DFT results

formula & symmetry & case & functional & remark & result \\
\hline
sodium technetium iodide Na$_2$TcI$_6$ & R$\bar{3}$, No. 148 & Te on the I site, 1 in 24 & hybrid DFT (HSE06) & doubtful: the cells may be in different spin or electronic states, so their differences needn't come from the stated change & density of states within about 0.4 eV of the Fermi energy 0.415 states/eV per atom \\
ZrSe3 & P21/m & W substituting for Zr, 1 in 12 & SCAN+rVV10 & doubtful: the k-mesh, or the interpolation on it, may be too coarse & substitutional energy 4.5 eV \\
ThOsSi3 & I4mm & Ge substituting for Si (5-fold site), 16.7% Ge & DFT (LDA) & - & density of states within about 0.4 eV of the Fermi energy 0.387 states/eV per atom \\
barium bismuth oxide Ba$_5$Bi$_2$O$_2$ & P4/mmm, No. 123 & neutral missing Ba atom (13-fold site), 36-atom cell & hybrid DFT (HSE06) & doubtful & total spin moment m$_s$ of the cell 0.496 μB; highest spin moment of any atom 0.071 μB \\
Fe3Ge & Pm-3m & Cu substituting for Ge, 1 in 8 & DFT (r2SCAN) & - & density of states within about 0.4 eV of the Fermi energy 0.487 states/eV per atom; spin polarization near the Fermi level -10.63 %; highest spin moment of any atom 2.702 μB \\
Mg-Pt-In compound MgPtIn & F$\bar{4}$3m, No. 216 & (110)-oriented surface, 11.1 Å film & mBEEF & doubtful: it includes the strain energy of another functional's geometry & γ$_{surf}$ 1.0 J/m² \\
La-Nb-Ni compound LaNb$_2$Ni$_9$ & C2/m, No. 12 & neutral missing Nb atom, 36-atom cell & DFT (r2SCAN) & - & density of states within about 0.4 eV of the Fermi energy 1.060 states/eV per atom \\
Hf2TaMoSi2 & Pmc21 & neutral Ta vacancy, 24-atom cell, from the pure elements & hybrid DFT (HSE06) & doubtful: it includes the strain energy of another functional's geometry & ΔE$_f$ 3.8 eV \\
Ru4PdSi5 & P4/mmm & (101) surface, 11.4 Å film & DFT (PBEsol) & - & WF 4.9 eV \\
Ni-Cu-In compound Ni$_2$CuIn & I$\bar{4}$m2, No. 119 & neutral missing Cu atom, 32-atom cell, from the pure elements & DFT (r2SCAN) & - & ΔE$_f$ 0.6 eV \\
MgCdSn2O6 & R3 & - & DFT (PBEsol) & - & mean electronic dielectric constant ε$_∞$ 4.378; directionally averaged long-wavelength refractive index 2.092 \\
W$_5$Si$_3$ (pentatungsten trisilicide) & C2/c, No. 15 & Ag on the W site (15-fold site), 1 in 20 & hybrid DFT (HSE06) & - & density of states within about 0.4 eV of the Fermi energy 0.402 states/eV per atom \\
wolframite-type nickel molybdate & - & Rh on the Mo site, 1 in 8 & optPBE-vdW & not the ground state; doubtful: it includes the strain energy of another functional's geometry & substitutional energy 5.9 eV \\
In$_2$BP$_3$ & I$\bar{4}$m2, No. 119 & (100)-oriented surface, 3.7 Å film & mTASK & - & ionization energy 4.6 eV \\
Y$_3$RhPd$_2$InSn$_2$ & Amm2, No. 38 & (010)-oriented surface, 6.6 Å film & DFT (r2SCAN) & - & WF 3.4 eV \\
YInO$_3$ (yttrium indium oxide) & P6$_3$cm, No. 185 & W on the In site, 1 in 6 & SCAN0 & - & computed E$_{gap}$ (HOMO-LUMO) 1.876 eV; total spin moment m$_s$ of the cell 1 μB; highest spin moment of any atom 0.741 μB \\
vanadium tungsten nitride V$_2$W$_3$N$_5$ & Cm, No. 8 & - & DFT (r2SCAN) & - & density of states within about 0.4 eV of the Fermi energy 0.508 states/eV per atom \\
W-Ag compound W$_7$Ag & Cmmm, No. 65 & (010)-oriented surface, 8.9 Å film & DFT (r2SCAN) & - & WF 4.7 eV \\
Sc6AlGaO & F-43m & - & DFT (LDA) & - & E$_f$ -1.1 eV/atom \\
strontium cobalt iridium oxide Sr$_3$CoIrO$_6$ & R$\bar{3}$c, No. 167 & Rh on the Ir site, 1 in 4 & HSE12 & - & total spin moment m$_s$ of the cell 16 μB; highest spin moment of any atom 3.115 μB \\
manganese palladium oxide MnPdO$_4$ & P2$_1$/c, No. 14 & Pt on the Pd site, 1 in 6 & DFT (r2SCAN) & - & cell parameter a 5.434 Å; length of lattice vector b 4.369 Å; lattice parameter c 5.416 Å; ⟨d$_{NN}$⟩ (dopant site, 6-fold coordination) 1.980 Å; volumetric strain based on volume per atom 0.295 % \\
Mg-Sc-Fe compound MgSc$_3$Fe$_8$ & R3m, No. 160 & neutral Mg-on-Sc antisite (next to 12 Fe, 1 Mg and 3 Sc), 36-atom cell, from the pure elements & MACE-MPA-0 (machine-learned potential) & - & ΔE$_f$ 1.1 eV \\
cadmium mercury zinc telluride CdHgZn$_2$Te$_4$ & R3m, No. 160 & Mg on the Zn site (site 2 of 2), 1 in 8 & hybrid DFT (HSE06) & - & computed widest DOS gap near the Fermi level E$_F$ 1.095 eV; computed E$_{gap}$ (HOMO-LUMO) 1.095 eV \\
Hf3S3Se2Te & P3m1 & Sb substituting for Te, 1 in 4 & r2SCAN+D3(BJ) & - & substitutional energy 1.4 eV \\
ordered Mg$_{0.4}$Zn$_{0.6}$S & Imm2, No. 44 & (100)-oriented surface, 5.8 Å film & rMS-RPBEl & - & ionization energy 6.0 eV \\
Sc-Nb-Pd compound Sc$_3$NbPd$_{12}$ & P4/mmm, No. 123 & neutral missing Pd atom (site 3 of 5), 32-atom cell, from the pure elements & PET-OMat-S (machine-learned potential) & - & ΔE$_f$ 2.0 eV \\
Mn-Co-Ni compound MnCo$_4$Ni$_8$ & C2/m, No. 12 & (100)-oriented surface, 11.7 Å film & DFT (PBEsol) & - & density of states within about 0.2 eV of the Fermi energy 1.293 states/eV per atom; spin polarization near the Fermi level -59.80 %; highest spin moment of any atom 3.012 μB \\
TlGaS2 & I222 & - & MACE-MPA-0 (machine-learned potential) & doubtful: the cell and its end members may not have kept one structure & enthalpy of mixing ΔH$_{mix}$ from the I4/mcm end members TlS and GaS 17.35 meV/atom \\
Zr$_2$N$_2$O & I4/mmm, No. 139 & - & r2SCAN+D3(BJ)-ATM+SOC & doubtful & conduction-band effective mass 0.37 mₑ \\
Ba-Au-Ag-Sn compound Ba$_2$AuAg$_3$Sn$_4$ & P$\bar{4}$m2, No. 115 & Pd on the Au site, 1 in 4 & DFT (PBEsol) & - & density of states within about 0.4 eV of the Fermi energy 0.481 states/eV per atom \\
magnesium ruthenium nickel carbide MgRuNi$_2$C & P4/mmm, No. 123 & Fe on the Ru site, 1 in 6 & DFT (r2SCAN) & doubtful: the average over energy may be far from the value at the Fermi level itself, and can even change the other way & density of states within about 0.4 eV of the Fermi energy 0.420 states/eV per atom \\
lutetium oxide LuO$_2$ & C2/m, No. 12 & - & HSEsol & - & computed widest DOS gap near the Fermi level E$_F$ 5.934 eV; computed E$_{gap}$ (HOMO-LUMO) 5.934 eV \\